Computed values

## OsPaMg<sub>2</sub>O<sub>8</sub> [#65]
hybrid DFT (HSE06) results
size of the largest magnetic moment inside any osmium atomic sphere: 0.40 μ_B

## GaZn<sub>6</sub>Ag<sub>6</sub> [#191]
DFT (r2SCAN) results
bare intraband plasma frequency ħω_p: 5.68 eV
unscreened plasma energy (minimum over polarisation directions): 5.58 eV
lowest bulk plasmon energy: 10.13 eV
plasmonic quality factor −ε<sub>1</sub>/ε<sub>2</sub> at 633 nm: 1.1
solar absorptivity of the opaque material: 23 %
VLT (10 nm film): 19 %

## SnFeNb [#216]
r²SCAN + spin-orbit coupling results
magnetic polarization J (spin only): 0.21 T

## Al<sub>2</sub>PdNi<sub>2</sub> [#127]
DFT (r2SCAN) results
⟨V<sub>Bader</sub>⟩(Ni): 16.9 Å3
⟨V<sub>Bader</sub>⟩(Pd): 17.6 Å3
⟨V<sub>Bader</sub>⟩(Al): 5.8 Å3

## BiIn<sub>2</sub>Ti<sub>5</sub> [#139]
DFT (r2SCAN) results
maximum spin moment within an atomic sphere: 0.74 μ_B
energy change from the most favourable altermagnetic order to the most favourable competing order: -11 meV per magnetic atom

## CaMg7Cu5 [Imm2]
DFT (r2SCAN) results
volume-normalised absorption cross-section of a small spherical particle in water over 400–700 nm: 23 μm²/μm³
volume-normalised absorption cross-section of a small spherical particle in water over 700–1350 nm: 1.7 μm²/μm³

## Co1 In5 Sm1 [P4/mmm]
DFT (r2SCAN) results
Sm 5d projected DOS at the Fermi level (states/eV per Sm atom): 0.38
Co 3d projected DOS at the Fermi level (states/eV per Co atom): 0.67
In 5s projected DOS at the Fermi level (states/eV per In atom): 0.033
In 5p projected DOS at the Fermi level (states/eV per In atom): 0.18

## CaBi2O4 [Cm]
r²SCAN shifted to the HSE06 gap results
direct absorption edge (α = 1 μm⁻¹): 3.12 eV
calculated absorption threshold measured from the band-gap energy: 0.38 eV
direct absorption edge (α = 10 μm⁻¹): 3.57 eV
linear absorption coefficient (direct transitions, 589 nm): 0.00 per μm
ideal solar cell efficiency η (thickness L = 0.5 μm, direct absorption): 3.7 %

## IrTlK<sub>2</sub>Br<sub>6</sub> [#148]
r²SCAN+rVV10 results
distance between the nearest iridium and bromine atoms: 2.50 Å
distance between the nearest thallium and bromine atoms: 3.16 Å
distance between the nearest potassium and bromine atoms: 3.30 Å

## Pd<sub>4</sub>MgLa<sub>2</sub>Si<sub>3</sub> [#115]
DFT (r2SCAN) results
real part of the relative permittivity at 633 nm: -1.9
ε″(633 nm): 12

## C<sub>8</sub>H<sub>6</sub>CuN<sub>3</sub> [#14]
r²SCAN+rVV10 results
mean Bader effective charge Q<sub>B</sub> of Cu: 0.70 e
mean Bader effective charge Q<sub>B</sub> of C: 0.35 e
mean Bader effective charge Q<sub>B</sub> of N: -1.31 e
mean Bader effective charge Q<sub>B</sub> of H: 0.07 e

## Ir<sub>2</sub>WTi<sub>3</sub> [#65]
DFT (r2SCAN) results
free-carrier plasma frequency: 3.12 eV
Fermi velocity v<sub>F</sub> (rms): 3.86 ×10⁵ m/s
bulk resistivity × electron mean free path: 22.0 ×10⁻¹⁶ Ω m²
lowest free-carrier plasma energy: 2.88 eV
highest plasma frequency ω<sub>p</sub> in any direction: 3.51 eV
product of resistivity and electron mean free path along the most favourable axis: 15.4 ×10⁻¹⁶ Ω m²

## La3NiPt2Sn3 [P-62m]
DFT (r2SCAN) results
bare intraband plasma frequency ħω_p: 2.43 eV
unscreened plasma energy (minimum over polarisation directions): 2.05 eV
lowest bulk plasmon energy: 13.49 eV
solar absorptivity of the opaque material: 46 %
VLT (10 nm film): 27 %
hyperbolic bandwidth: 0.00 eV

## AuPt<sub>2</sub>Sr<sub>3</sub> [#65]
DFT (r2SCAN) results
reflectance at 450 nm: 52 %
reflectance at 550 nm: 51 %
reflectance at 633 nm: 55 %
reflectance at 650 nm: 55 %

## SnCdLi<sub>2</sub>Br<sub>6</sub> [#146]
r²SCAN+rVV10 results
V/N: 27 Å³/atom

## C15H17AgN2O2S [P-1, triclinic]
r²SCAN+rVV10 results
hull distance: 203 meV per atom
cohesive energy: 4.77 eV atom⁻¹
density: 1.81 g/cm3

## CoNiCuO<sub>4</sub> [#74]
r²SCAN+U results
degree of spin polarisation at the Fermi energy: -100 %

## TlCs<sub>3</sub>Sb<sub>2</sub> [#72]
r²SCAN+rVV10 results
⟨V<sub>Bader</sub>⟩(Cs): 43.2 Å3
⟨V<sub>Bader</sub>⟩(Tl): 29.5 Å3
⟨V<sub>Bader</sub>⟩(Sb): 56.3 Å3

## Ca3Cr2O8 [C2]
r²SCAN+U results
electron effective mass along [001]: 5.3 m₀
electron effective mass perpendicular to the bc plane: 8.9 m₀
electron effective mass along [010]: 18 m₀

## Li2NiRhO4 [P2/m]
r²SCAN+U results
total magnetic moment per atom: 0.1 μ_B/atom

## RaNa<sub>6</sub>O<sub>4</sub> [#137]
DFT (r2SCAN) results
hull distance: 44 meV per atom
cohesive energy: 3.28 eV atom⁻¹
density: 3.82 g/cm3
formation energy with SOC: -1.527 eV atom⁻¹

## ordered Hf<sub>0.25</sub>Zr<sub>0.75</sub>Se<sub>2</sub> [#166]
r²SCAN+rVV10 results
bulk modulus K: 33 GPa

## ZnAu<sub>6</sub>Ag<sub>5</sub> [#12]
DFT (r2SCAN) results
average interband dielectric loss factor ε″ over the 800–2500 nm band: 12

## C<sub>18</sub>H<sub>14</sub>N<sub>2</sub>O [#15]
r²SCAN+rVV10 shifted to the HSE06 gap results
n (λ = 589 nm, E at 20° to c): 1.62
n<sub>b</sub>(589 nm): 2.10
n (λ = 589 nm, E at 26° to a): 2.93